Calculated properties

* Sr$_2$TiRuO$_6$ in Fm-3m: r²SCAN (remark: doubtful: two programs disagree under PBEsol) D(E) averaged from about 0.4 eV below to about 0.4 eV above E$_F$ 0.205 states/eV per atom
* Ga$_3$AlN$_3$P in P3m1, neutral aluminum antisite on the gallium site (site 2 of 6), 48-atom simulation cell: mBEEF D(E) averaged from about 0.4 eV below to about 0.4 eV above E$_F$ 0.039 states/eV per atom
* Sc$_4$MoAl$_3$ in I4/mmm, neutral scandium antisite on the aluminum site (8-fold site), 32-atom simulation cell: HSE06 D(E) averaged from about 0.4 eV below to about 0.4 eV above E$_F$ 0.440 states/eV per atom
* TaNbMo$_2$C$_2$ in P3m1, neutral vacancy on the carbon sublattice (next to 3 Mo and 3 Ta), 24-atom simulation cell: MS-B86bl D(E) averaged from about 0.4 eV below to about 0.4 eV above E$_F$ 0.532 states/eV per atom